{"compound": "SrNiPN", "space_group": "P4/nmm", "method": "r²SCAN", "EFG tensor eigenvalue V_zz for Sr [×10²¹ V/m²]": 2.06, "electric field gradient asymmetry η at the strontium nucleus": 0.00, "size of the Sr NMR quadrupolar coupling C_Q [MHz]": 15.2, "highest pure quadrupole resonance frequency of strontium [MHz]": 2.54, "EFG tensor eigenvalue V_zz for Ni [×10²¹ V/m²]": -1.06, "electric field gradient asymmetry η at the nickel nucleus": 0.00}
{"compound": "tetragonal ZnFeCaP", "space_group": "No. 129", "method": "r²SCAN", "EFG tensor eigenvalue V_zz for Ca [×10²¹ V/m²]": -1.95, "electric field gradient asymmetry η at the calcium nucleus": 0.17, "size of the Ca NMR quadrupolar coupling C_Q [MHz]": 1.92, "highest pure quadrupole resonance frequency of calcium [MHz]": 0.411, "EFG tensor eigenvalue V_zz for Fe [×10²¹ V/m²]": 1.13, "electric field gradient asymmetry η at the iron nucleus": 0.63}
{"compound": "monoclinic InPt₂Pd₄", "space_group": "No. 12", "method": "r²SCAN", "EFG tensor eigenvalue V_zz for In [×10²¹ V/m²]": -1.46, "electric field gradient asymmetry η at the indium nucleus": 0.22, "size of the In NMR quadrupolar coupling C_Q [MHz]": 27.3, "highest pure quadrupole resonance frequency of indium [MHz]": 4.53}
{"compound": "La2Ni4GaP3", "space_group": "P-4m2", "method": "r²SCAN", "EFG tensor eigenvalue V_zz for La [×10²¹ V/m²]": -5.72, "electric field gradient asymmetry η at the lanthanum nucleus": 0.60, "size of the La NMR quadrupolar coupling C_Q [MHz]": 28.5, "highest pure quadrupole resonance frequency of lanthanum [MHz]": 5.88, "EFG tensor eigenvalue V_zz for Ga [×10²¹ V/m²]": -9.91, "electric field gradient asymmetry η at the gallium nucleus": 0.00}